Computed values

compound; symmetry; system; theory; remark; result
Ru5Si3; Pbam, #55; -0.8% isotropic strain within the (001) plane; DFT (PBEsol); -; "E(ε) − E(0) 2.324 meV per atom; average in-plane stress (σxx + σyy)/2 (tensile > 0) -3.392 GPa"
ZrTaN2; P-6m2, #187; under uniaxial strain of -2.25% in the [11-20] direction; PET-MAD-S 1.6 (machine-learned potential); -; "E(ε) − E(0) 8.293 meV per atom; uniaxial normal stress (compression negative) -10.74 GPa"
Sr2H2ClBr; P4mm, #99; +4.5% shear, axes [110] and [001]; DFT (PBEsol); -; "E(ε) − E(0) 3.200 meV per atom; shear stress component 1.181 GPa"
K2BiAsSnS6; P3, #143; +3% (0001) biaxial strain, out-of-plane dimension fixed; PET-OMat-S (machine-learned potential); -; "E(ε) − E(0) 11.68 meV per atom; average in-plane stress (σxx + σyy)/2 (tensile > 0) 2.103 GPa"
NiCuAl2; P4/mmm, #123; -4.5% isotropic strain within the (110) plane; MACE-MPA-0 (machine-learned potential); -; "E(ε) − E(0) 51.16 meV per atom; average in-plane stress (σxx + σyy)/2 (tensile > 0) -16.06 GPa"
HfZr2TiO8; I-4, #82; under uniaxial strain of +2% in the [110] direction; DFT (PBEsol); -; "E(ε) − E(0) -0.199 meV per atom; uniaxial normal stress (compression negative) 0.166 GPa"
hcp Re; P63/mmc; +0.75% biaxial strain in the (0001) plane; EAM (force field); -; "E(ε) − E(0) 3.827 meV per atom; average in-plane stress (σxx + σyy)/2 (tensile > 0) 5.507 GPa"
Pb2HfTiO6; Pmm2, #25; -0.5% isotropic strain within the (001) plane; DFT (PBEsol); -; "E(ε) − E(0) 0.437 meV per atom; average in-plane stress (σxx + σyy)/2 (tensile > 0) -1.029 GPa"
O3-NiO2; -; +2.4% isotropic strain within the (0001) plane; DFT-LDA; -; "E(ε) − E(0) 14.95 meV per atom; average in-plane stress (σxx + σyy)/2 (tensile > 0) 9.595 GPa"
Sr3Zr2TiO9; Cmmm, #65; +2.25% shear, axes [010] and [100]; rigid-ion Morse (force field); -; "E(ε) − E(0) 2.247 meV per atom; shear stress component 2.352 GPa"
InGa2AlO6; Cm, #8; -1.5% isotropic strain within the (010) plane; SevenNet-l3i5 (machine-learned potential); -; "E(ε) − E(0) 4.868 meV per atom; average in-plane stress (σxx + σyy)/2 (tensile > 0) -4.542 GPa"
ordered Hf0.25Zr0.75O2; P-4m2, #115; under uniaxial strain of -0.8% in the [001] direction; DFT (PBE); -; "E(ε) − E(0) 0.654 meV per atom; uniaxial normal stress (compression negative) -2.109 GPa"
In2AlSbAs2; P3m1, #156; +1.6% isotropic strain within the (0001) plane; DFT (PBEsol); -; "E(ε) − E(0) 4.736 meV per atom; average in-plane stress (σxx + σyy)/2 (tensile > 0) 1.646 GPa"
InGaN2; Pmn21; +1% biaxial strain in the (001) plane; DFT (PBE); -; "E(ε) − E(0) 2.420 meV per atom; average in-plane stress (σxx + σyy)/2 (tensile > 0) 2.930 GPa"
wurtzite BN; -; -0.75% isotropic strain within the (0001) plane; PET-OMAD-S (machine-learned potential); -; "E(ε) − E(0) 2.183 meV per atom; average in-plane stress (σxx + σyy)/2 (tensile > 0) -8.048 GPa"
BiOI; -; sheet, +2% uniaxial strain along a shortest lattice vector; DFT-LDA; -; "E(ε) − E(0) 2.578 meV per atom; uniaxial membrane stress (negative in compression) 1.579 N/m"
SnO; Pmn21, #31; -1.2% isotropic strain within the (010) plane; DFT-LDA; -; "E(ε) − E(0) 1.449 meV per atom; average in-plane stress (σxx + σyy)/2 (tensile > 0) -1.117 GPa"
Sc2In3AlN6; Pm, #6; uniaxial ε_[100] = +2%, ε⊥ = 0; SevenNet-l3i5 (machine-learned potential); -; "E(ε) − E(0) 3.883 meV per atom; uniaxial normal stress (compression negative) 3.141 GPa"
Cd2HgS2Se; P3m1, #156; +1.6% isotropic strain within the (0001) plane; PET-MAD-S 1.6 (machine-learned potential); -; "E(ε) − E(0) 3.597 meV per atom; average in-plane stress (σxx + σyy)/2 (tensile > 0) 1.344 GPa"
Zr2GeSiO8; I-4; +1.5% biaxial strain in the (110) plane; rigid-ion Morse (force field); -; "E(ε) − E(0) 6.099 meV per atom; average in-plane stress (σxx + σyy)/2 (tensile > 0) 6.254 GPa"
h-MgO; P63/mmc, #194; -2.4% isotropic strain within the (11-20) plane; SCAN; -; "E(ε) − E(0) 8.597 meV per atom; average in-plane stress (σxx + σyy)/2 (tensile > 0) -4.996 GPa"
ordered Si2.5Ge0.5N4; Pm, #6; +3% (001) biaxial strain, out-of-plane dimension fixed; PET-MAD-S 1.6 (machine-learned potential); -; "E(ε) − E(0) 30.61 meV per atom; average in-plane stress (σxx + σyy)/2 (tensile > 0) 14.51 GPa"
RbAlO2; Pna21, #33; -3% isotropic strain within the (001) plane; SevenNet-l3i5+D3(BJ) (machine-learned potential); doubtful; "E(ε) − E(0) 10.97 meV per atom; average in-plane stress (σxx + σyy)/2 (tensile > 0) -3.213 GPa"
ZrTaW4N6; P3m1, #156; +1.5% (0001) biaxial strain, out-of-plane dimension fixed; DFT (PBEsol); doubtful; E(ε) − E(0) 11.06 meV per atom
Hf2ZrTi3N6; Cm; +2% biaxial strain in the (001) plane; MACE-MPA-0 (machine-learned potential); -; "E(ε) − E(0) 11.98 meV per atom; average in-plane stress (σxx + σyy)/2 (tensile > 0) 8.721 GPa"
LiGaAsCl; I212121, #24; -2% isotropic strain within the (010) plane; DFT (PBEsol); -; "E(ε) − E(0) 2.711 meV per atom; average in-plane stress (σxx + σyy)/2 (tensile > 0) -0.959 GPa"
ordered PbS0.5Se0.5; R-3m, #166; +4.5% shear, axes [1-100] and [0001]; DFT (PBE); -; "E(ε) − E(0) 7.812 meV per atom; shear stress component 1.974 GPa"
Sc3InAlN5; R3m; +1% biaxial strain in the (0001) plane; PET-OMat-S+D3(BJ) (machine-learned potential); -; "E(ε) − E(0) 3.054 meV per atom; average in-plane stress (σxx + σyy)/2 (tensile > 0) 4.465 GPa"
Cd3SeTe2; I-4m2; -3.6% uniaxial strain along [100], other dimensions held; PET-OMAD-S (machine-learned potential); -; "E(ε) − E(0) 9.126 meV per atom; uniaxial normal stress (compression negative) -2.557 GPa"
MgGa2S2Se2; C2, #5; +1.5% isotropic strain within the (001) plane; CHGNet 0.3.0 (machine-learned potential); -; "E(ε) − E(0) 1.518 meV per atom; average in-plane stress (σxx + σyy)/2 (tensile > 0) 0.669 GPa"
WMoTe4; C2/m; +1.5% uniaxial strain along [010]; rev-vdW-DF2; -; "E(ε) − E(0) 2.001 meV per atom; uniaxial normal stress (compression negative) 1.700 GPa"
ZrCl4; P2/c, #13; -0.75% isotropic strain within the (010) plane; PBE+D3(BJ); -; "E(ε) − E(0) 0.424 meV per atom; average in-plane stress (σxx + σyy)/2 (tensile > 0) -0.213 GPa"